When VFe2B4 (#71) is calculated with SevenNet-0 (machine-learned potential), the formation energy is -0.58 eV per atom.
We ran rVV10 on C4Cl3CoO4Ge (R3) and found that its formation energy is -0.89 eV per atom.
When Ru3NiGa4 (R-3m) is calculated with RPA@r2SCAN, the formation energy is -0.38 eV per atom.
When AgZnVO4 (I-4) is calculated with LAK (remark: doubtful: it includes the strain energy of another functional's geometry), the formation energy is -1.96 eV per atom.
When Fe5Ge (#123) is calculated with MS1, the formation energy is -0.04 eV per atom.
We ran r2SCAN on Y4PSe2S (#10) and found that its formation energy is -2.13 eV per atom.
When TcAgF6 (#148) is calculated with PBEsol, the formation energy is -1.76 eV per atom.
We ran SOGGA on PuRh2 (Fd-3m) and found that its formation energy is -0.56 eV per atom. Measurements on it find a formation enthalpy of -180 kJ/mol (298 K, Knudsen effusion mass spectrometry).